First-principles data

TlV3O8 (P2_1/m, monoclinic) by Slack's formula on r²SCAN's elastic constants => lattice thermal conductivity at 300 K from the Slack model 0.4 W/(m K)
BaMnTeO6 (P312, trigonal) by Slack's formula on r²SCAN's elastic constants => lattice thermal conductivity at 300 K from the Slack model 5.2 W/(m K)